Calculated properties

Crystal & System & Functional & Remark & Activation barrier relative to the adsorbed reactant [eV] \\
\hline
the reaction BHN(C(CH3)(NCH3))(CH3)* → Me-amd* + BH* on Ru(10-15) & Me-amd: N,N'-dimethylacetamidinate & r2SCAN+rVV10//rev-vdW-DF2 & the same calculation in rev-vdW-DF2 missed its lab check; a bond is so stretched that an adsorbate may be little more than its pieces; the barrier may be far too high, as the path may not begin at the reactant's lowest pose & 0.68 \\
the reaction Mo(CH3C(CH2)(CH3)N)((CH3)3CN)Cl2* → Mo((CH3)3CN)Cl2* + CH3C(CH2)(CH3)N* on Mo(110) & - & r2SCAN+rVV10//rev-vdW-DF2 & the same calculation in rev-vdW-DF2 missed its lab check; the barrier may be far too high, as the path may not begin at the reactant's lowest pose; further bonds break past the saddle & 0.79 \\